With r2SCAN+rVV10, we obtain for InP(110) (initially clean) + 6.1 HCl(ads) per nm² (periodic surface cell, 1.47 nm² in area) (remark: a rebuilt layer, which a real surface needn't reach; from a provisional projection) an ICOHP before modification, averaged over the intact back bonds between In and lifted surface P bound to 2 added H of -5.07 eV and an avg. intact P-In back-bond ICOHP (after modification, lifted surface P bonded to 2 added H) of -4.07 eV. Calculations on HBr-treated bixbyite In2O3(111) (bare before treatment, 6.8 HBr/nm² adsorbed) (periodic surface cell, 1.78 nm² in area) with r2SCAN+rVV10 (remark: a rebuilt layer, which a real surface needn't reach; from a provisional projection) yield a mean ICOHP of the intact O–In back bonds before modification, for surface O bonded to 1 H of the added atoms of -4.00 eV and a mean ICOHP of the intact O–In back bonds after modification, for surface O bonded to 1 added H of -3.18 eV.